F-terminated monoclinic HfO2(001) (7.6 bridging F/nm²), surface O atom (bonded to O and 3 Hf; 2.8 Å below the adsorbate-free surface's top heavy atom) beside reacted F2 (split into 2 × F (on Hf)), adsorbate coverage of 0.95 per nm² | r²SCAN ΔSCF on r²SCAN+rVV10 geometries (remark: its lab check passed, but had no case like this; one of several forms of this termination; the surface is metastable, as it has a lower form; other products may be lower) | O 1s initial-state shift vs. the substrate line: 2.81 eV
(001)Si/SiO2 structure, O atom (bonded to 2 Si at 1.63 Å with an angle of 144°; 3.1 Å from the defect's centre; 1.0 Å into the Si from the interface) at a Si dangling bond (backed by three Si, a model of the Pb1 centre) with B in place of the Si (charge -1; spin moment 1 μB; 1.0 Å into the Si from the interface) in a stack | PBEsol ΔSCF on HSE06 geometries (remark: atoms' shifts narrowly missed their lab check; one small model of the interface; includes this model's interface dipole) | initial-state O 1s CLS vs. the mean line of the defect-free a-SiO2 interior: -0.78 eV | final-state relaxation component of the oxygen 1s photoemission shift from the average line inside the amorphous SiO2 before the defect is introduced: -1.36 eV
bare hexagonal La2O3(0001), surface O atom (bonded to O and 3 La; 2.3 Å below the adsorbate-free surface's top heavy atom; one of 2 alike) beside reacted H2O2 (split into 2 × OH (on La)), coverage 0.83 per nm² | r²SCAN ΔSCF on r²SCAN+rVV10 geometries (remark: its lab check passed, but had no case like this; the substrate's O line converged slowly; other products may be lower) | O 1s initial-state shift vs. the substrate line: 2.50 eV